DFT results

A (10-11) slab of CaMg2P2O8 [P-3, No. 147] (t_film = 11.5 Å) was studied in HISS, where its conduction band minimum below the vacuum level equals 1.47 eV. Within TM, the (010) surface of Sc3BiS6 [P21/m] (7.5 Å film) is found to have a conduction band minimum below the vacuum level of 4.09 eV. Within HISS+SOC, a (010) slab of Sr4BiBr5 [C2/m, No. 12] (t_film = 9.2 Å) is found to have a conduction band minimum below the vacuum level of 2.54 eV. Within r²SCAN, the (010) surface of Pb4SnS4Se [Cm] (6.3 Å film) is found to have a conduction band minimum below the vacuum level of 3.75 eV.